Computed values

compound; symmetry; theory; result; experimental value
tetragonal Hg₄CdS₅; I4̄m2, no. 119; MACE-MPA-0 (machine-learned potential); "arithmetic mean of the Voigt and Reuss shear moduli 14.98 GPa; isotropic Young's modulus in the Voigt–Reuss–Hill (VRH) scheme 40.77 GPa; elastic stiffness constant C11 75.75 GPa; elastic stiffness constant C12 27.55 GPa; elastic stiffness constant C13 43.92 GPa; elastic stiffness constant C33 58.19 GPa"; -
zinc-blende ZnS; F4̄3m, no. 216; PET-OMat-S (machine-learned potential); "arithmetic mean of the Voigt and Reuss shear moduli 33.53 GPa; isotropic Young's modulus in the Voigt–Reuss–Hill (VRH) scheme 86.64 GPa; elastic stiffness constant C11 96.97 GPa; elastic stiffness constant C12 55.73 GPa; elastic stiffness constant C44 46.44 GPa; Poisson's ratio νH in the Hill approximation 0.292"; shear modulus = 32.3 GPa (sphalerite, isotropic polycrystalline average), Young's modulus = 75 GPa (zincblende), C11 = 104.6 GPa (cubic, 293 K), C12 = 66.6 GPa (zincblende), C44 = 44.8 GPa (zincblende), Poisson's ratio = 0.28 (multispectral grade)